DFT results

Calculations on CoCu2Al3 (space group P3m1) with AM05 yield a density of states within about 0.4 eV of the Fermi energy of 0.503 states/eV per atom, a degree of spin polarisation around EF of -15.14 % and a highest spin magnetic moment among all atomic sites of 0.616 Bohr magnetons.

With r²SCAN, we obtain for Sr2CaRuO6 (space group Fm-3m) (remark: not the ground state) a density of states within about 0.4 eV of the Fermi energy of 0.308 states/eV per atom, a degree of spin polarisation around EF of 95.34 %, a Voigt–Reuss–Hill shear modulus of 45.45 GPa, a Hill Young's modulus EH of 121.9 GPa, a C11 of 249.1 GPa and a C12 of 66.65 GPa.

With HSE, we obtain for Fe_Rh in V6RhPt (space group Pm-3) (1 in 4) a density of states within about 0.4 eV of the Fermi energy of 0.667 states/eV per atom.

With HISS, we obtain for Ir substituting for Co (site 2 of 8) in Co4Pd3 (space group P3m1) (12.5% Ir) (remark: doubtful: the cells may be in different spin or electronic states, so their differences needn't come from the stated change) a density of states within about 0.4 eV of the Fermi energy of 0.377 states/eV per atom, a degree of spin polarisation around EF of -43.63 %, a total spin magnetic moment of the cell of 16.69 Bohr magnetons and a highest spin magnetic moment among all atomic sites of 2.328 Bohr magnetons.

Calculations on Pt6Cu5As (space group Immm) with GGA-PBEsol yield a density of states within about 0.4 eV of the Fermi energy of 0.483 states/eV per atom, a Voigt–Reuss–Hill shear modulus of 66.29 GPa, a Hill Young's modulus EH of 180.7 GPa, a Voigt-Reuss-Hill Poisson ratio ν_VRH of 0.363, a longitudinal sound speed in the polycrystalline material of 4.388 km/s and a S-wave velocity of the polycrystalline material of 2.037 km/s.

Calculations on Mn_Cu in CoNi2Cu (space group P4/mmm) (1 in 8) with r²SCAN yield a density of states within about 0.4 eV of the Fermi energy of 0.775 states/eV per atom, a degree of spin polarisation around EF of -62.43 %, a total spin magnetic moment of the cell of 28.64 Bohr magnetons and a highest spin magnetic moment among all atomic sites of 3.687 Bohr magnetons.

Calculations on Sr2Rh3Sn (space group R-3m) with WC yield a density of states within about 0.4 eV of the Fermi energy of 0.675 states/eV per atom.

Calculations on NbRh5Si (space group P4/mmm) with WC yield a density of states within about 0.4 eV of the Fermi energy of 0.748 states/eV per atom.

Calculations on neutral Mo_Ti (6-fold site) in Ti2Mo2S7Te (space group P3m1) (36-atom cell) with v2-sregTM yield a density of states within about 0.4 eV of the Fermi energy of 0.369 states/eV per atom, a degree of spin polarisation around EF of 16.70 % and a highest spin magnetic moment among all atomic sites of 0.469 Bohr magnetons.

With rev-vdW-DF2, we obtain for neutral Na_i in O3-sodium titanium disulfide (28-atom cell) a density of states within about 0.4 eV of the Fermi energy of 0.576 states/eV per atom.

With r²SCAN, we obtain for neutral V_La (next to 1 P and 5 Se) in La5PSe4 (space group I4/mmm) (30-atom cell) a density of states within about 0.4 eV of the Fermi energy of 0.455 states/eV per atom.

With r²SCAN, we obtain for a neutral Ga vacancy (12-fold site) in UCoGa5 (space group P4/mmm) (28-atom cell) a density of states within about 0.4 eV of the Fermi energy of 0.548 states/eV per atom, a degree of spin polarisation around EF of 25.35 %, a total spin magnetic moment of the cell of 7.677 Bohr magnetons and a highest spin magnetic moment among all atomic sites of 2.078 Bohr magnetons.